rhombohedral ordered HfSi2.5Ge1.5C2 (R3m), at a pressure of 1 GPa; PET-OMat-S (machine-learned potential); volume 15 Å³/atom
tetragonal SrAgO2 (P4/mmm); r2SCAN; bulk modulus 106 GPa
trigonal ScAgSe2 (P3m1); MS-PBEl; formation energy -1.1 eV/atom
orthorhombic CoGe2 (Cmce), (100) plane strained biaxially by +1.5%; PBEsol; density of states within about 0.4 eV of the Fermi level 0.471 states/eV per atom; energy relative to the unstrained cell 4.933 meV/atom; mean in-plane stress, positive in tension 3.793 GPa
rhombohedral Sn2LaTaO6 (R-3); r2SCAN; theoretical smallest direct gap 3.039 eV
rhombohedral RbIn2TiCl6 (R3), (0001) plane strained biaxially by -0.75%; MS-B86bl; magnetic moment 0.1 μB/atom
tetragonal Sr2MgPBi (P4/mmm); TM; volume 32 Å³/atom
rhombohedral LaRu2FeO6 (R3); HSE06 (remark: doubtful); magnetic moment 0.3 μB/atom
trigonal Ta3W2CN4 (P3m1), with the lattice vectors of Ta3Zr2CN4; r2SCAN; theoretical band gap 0.0 eV
trigonal MgLaNi2P2 (P-3m1); PBEsol; formation energy -0.9 eV/atom
monoclinic Cu8AgAu (P2/m); HSE03; volume 13 Å³/atom
orthorhombic TiAlRu (Pmma); r²SCAN+D3(BJ)-ATM; density of states within about 0.4 eV of the Fermi level 0.603 states/eV per atom
Ti3Ru4Ge4 (Immm); PET-OMAD-S (machine-learned potential); formation energy -0.5 eV/atom
monoclinic ordered Cd0.2Hg0.8Se0.6Te0.4 (Cm); r²SCAN+rVV10; volume 31 Å³/atom
Ta2O5 (Pbam); mBJ (remark: doubtful); hole mass (harmonic mean over directions) 5.284 m_e
tetragonal IrCoSi (P4/nmm); PBEsol+SOC; theoretical band gap 0.0 eV
Cu2GaAlS4 (P1); r²SCAN0 (remark: doubtful: it includes the strain energy of another functional's geometry); energy relative to the I-42m order 47.54 meV/atom
orthorhombic CoPtNi3Al3 (Amm2), (010) biaxial strain, ε_∥ = +1.5%, ε_⊥ = 0; BEEF-vdW; theoretical band gap 0.0 eV
tetragonal Rb2SiH5F (I4mm); LDA; electron effective mass 0.56 m_e
trigonal RhSn4 (P3_121); PBEsol+DMFT; largest lasting moment of a d shell in the paramagnet 0.027 μB; largest instantaneous moment of a d shell 1.150 μB; mass enhancement of the quasiparticles 1.020
trigonal Mo3VSe3Te5 (P3m1), at a pressure of 1.5 GPa; rev-vdW-DF2; magnetic moment 0.1 μB/atom
tetragonal Ca3Sc2O6 (I4/mmm); PBEsol; electron effective mass 1.49 m_e
tetragonal Rh2MnIn (P4/mmm), parallel spins; WC; magnetic moment 1.1 μB/atom
monoclinic PtSnSe3 (C2/m); r2SCAN (remark: doubtful); electron effective mass 0.34 m_e